DFT results

compound	theory	remark	log10 of the desorption rate constant in s⁻¹ (200 °C)	log10 of the desorption rate constant in s⁻¹ (300 °C)	log10 of the desorption rate constant in s⁻¹ (400 °C)
BH2OC(CH3)(CHC(CH3)(O)) adsorbed on Ru(10-11)	detailed balance with unit sticking on optB88-vdW//rev-vdW-DF2	the same calculation in rev-vdW-DF2 missed its lab check on binding energies; some starts fell apart, so it may be short-lived	-11.3	-6.0	-2.4
CH₃NC(CH₃)NCH₂ on Ni/Si-terminated NiSi(111)	detailed balance with unit sticking on r2SCAN+rVV10//rev-vdW-DF2	the same calculation in rev-vdW-DF2 missed its lab check on binding energies	-17.9	-11.3	-6.7
SiH₂F₂ on (110)-oriented tetragonal MoSi₂ with a mixed Mo/Si terminating layer	detailed balance with unit sticking on RPBE//rev-vdW-DF2	the same calculation in rev-vdW-DF2 missed its lab check on binding energies	10.6	11.6	12.3
Al(C2H5)F2 adsorbed on Al/Co-terminated CoAl(110)	detailed balance with unit sticking on rev-vdW-DF2	this method missed its lab check on binding energies	-0.1	3.0	5.2
WCl₅ adspecies on the Si termination of tetragonal WSi₂(112)	detailed balance with unit sticking on r2SCAN+rVV10//rev-vdW-DF2	the same calculation in rev-vdW-DF2 missed its lab check on binding energies	-15.0	-9.3	-5.3
BH₂OH on Mo(110)	detailed balance with unit sticking on rev-vdW-DF2	this method missed its lab check on binding energies	-5.3	-1.3	1.5
SiH₂Cl₂ on W(110)	detailed balance with unit sticking on RPBE//rev-vdW-DF2	the same calculation in rev-vdW-DF2 missed its lab check on binding energies; some starts fell apart, so it may be short-lived	-2.2	1.1	3.4
CH3 adsorbed on Co/Si-terminated CoSi2(110)	detailed balance with unit sticking on RPBE//rev-vdW-DF2	the same calculation in rev-vdW-DF2 missed its lab check on binding energies	-1.6	1.5	3.6
NiCp(NO) adsorbed on Al/Ni-terminated NiAl(110)	detailed balance with unit sticking on rev-vdW-DF2	this method missed its lab check on binding energies	-4.4	-0.6	2.1
Al(CH₂CHCH₂)(C₂H₅)₂ on Al/Ir-terminated IrAl(110)	detailed balance with unit sticking on r2SCAN+rVV10//rev-vdW-DF2	the same calculation in rev-vdW-DF2 missed its lab check on binding energies	-15.1	-9.0	-4.6
adsorbed AlI₃ on Al-terminated θ-CuAl₂(001)	detailed balance with unit sticking on optB88-vdW//rev-vdW-DF2	the same calculation in rev-vdW-DF2 missed its lab check on binding energies; some starts fell apart, so it may be short-lived	-6.4	-2.4	0.4
SiO adsorbed on Si-terminated IrSi(011) (axes b < a < c)	detailed balance with unit sticking on RPBE//rev-vdW-DF2	the same calculation in rev-vdW-DF2 missed its lab check on binding energies	-10.8	-6.0	-2.6
CH₃C(CH₃)NCCH on Co/Si-terminated CoSi(100)	detailed balance with unit sticking on RPBE//rev-vdW-DF2	the same calculation in rev-vdW-DF2 missed its lab check on binding energies	5.9	8.3	9.9
TiI₄ surface species on C54-TiSi₂(131) with Si and Ti in the outermost layer (axis lengths a < b < c)	detailed balance with unit sticking on optB88-vdW//rev-vdW-DF2	the same calculation in rev-vdW-DF2 missed its lab check on binding energies; some starts fell apart, so it may be short-lived	-23.3	-16.2	-11.2
F* on Rh(111)	detailed balance with unit sticking on RPBE//rev-vdW-DF2	the same calculation in rev-vdW-DF2 missed its lab check on binding energies	-19.7	-13.7	-9.6
surface-bound CH₃CH₂CH₂CH₃ on (210)-oriented TiSi (silicon termination, axial lengths b < c < a)	detailed balance with unit sticking on rev-vdW-DF2	this method missed its lab check on binding energies	11.1	11.9	12.4